First-principles data

Calculations on tetragonal AlTe2Tl (I4/mcm) with DFT-PBEsol yield a calculated energy band gap of 0.40 eV.
With DFT (LDA), we obtain for AlN a calculated energy band gap of 4.49 eV. In experiments on AlN (P63mc), the band gap is 6.0 eV (wurtzite, 300 K).
Calculations on TlGeI3 (Cmcm) with HSE06@PBE yield a calculated energy band gap of 2.27 eV.
With HSE06+D3(BJ), we obtain for hexagonal La4P2S3 (P-6m2) (remark: doubtful: the step to a band edge, which was taken from another method's bands, may not hold here) a calculated energy band gap of 0.00 eV.
With PBE0@PBE, we obtain for GeSiO4 (Cc) (-1.6% biaxial strain in the (001) plane) a calculated energy band gap of 6.85 eV.
Calculations on YSc2N3 (P4/mmm) with DFT-HSE06 yield a calculated energy band gap of 0.89 eV.
With DFT-PBE, we obtain for monoclinic Cu5PtSn6 (C2/m) a calculated energy band gap of 0.00 eV.
Calculations on rhombohedral Al2GaInO6 (R3) (R3-ordered, unlike-pair fraction 75%) with PBE0@PBE yield a calculated energy band gap of 5.68 eV.
Calculations on orthorhombic Fe2MnNi7Pd2 (Pmm2) (-1.6% [010] uniaxial strain) with DFT-PBE yield a calculated energy band gap of 0.00 eV.
With DFT-PBE, we obtain for orthorhombic La4O2S2Se3 (Amm2) (under 0.5 GPa) a calculated energy band gap of 1.04 eV.
Calculations on InAl2P2As (Imm2) (on the lattice of GaAl2P2As) with HSE06@PBE yield a calculated energy band gap of 1.94 eV.
With vdW-DF-cx, we obtain for rhombohedral CNbSiZr (R3m) a calculated energy band gap of 0.00 eV.